Calculated properties

* product complex for the gas-phase abstraction reaction RuH<sub>2</sub>(PF<sub>3</sub>)<sub>4</sub> + OH → RuH(PF<sub>3</sub>)<sub>4</sub> + H<sub>2</sub>O, doublet: PW6B95-D3(BJ)//ωB97X-D3(BJ) (remark: not checked against measurements) ΔH(298 K) relative to separated reactants -196.3 kJ mol⁻¹
* the product complex of the gas-phase ligand exchange WCl6 + Al(N(CH3)2)3 → W(N(CH3)2)Cl5 + Al(N(CH3)2)2Cl, singlet: PBE0-D3(BJ)//ωB97X-D3(BJ) (remark: not checked against measurements) ΔH(298 K) relative to separated reactants -168.7 kJ mol⁻¹
* reactant adduct in the vapor-phase protolysis step MoOCl<sub>4</sub> + CH<sub>3</sub>SH → MoO(CH<sub>3</sub>S)Cl<sub>3</sub> + HCl, singlet: r²SCAN-D4//ωB97X-D3(BJ) (remark: not checked against measurements) ΔH(298 K) relative to separated reactants -47.7 kJ mol⁻¹
* product complex of the gas-phase abstraction Sc(Me-amd)3 + OH → Sc(CH3NC(CH3)NCH2)(Me-amd)2 + H2O, doublet; Me-amd: N,N'-dimethylacetamidinate: ωB97M-V//ωB97X-D3(BJ) (remark: not checked against measurements) ΔH(298 K) relative to separated reactants -172.6 kJ mol⁻¹